Simulation summary

Formula  Space group  Case  Theory  Remark  Formation energy E_f of the defect with charge +3 for a Fermi level at the top of the valence band [eV]
3C-SiC  F-43m  Li on C's site, in the growth that favours it most, with chemical potentials relative to the elements of -0.42 eV for Li and -0.59 eV for C  r2SCAN with HSE06 band edges  an unsure finite-size correction; not checked against measurements  1.13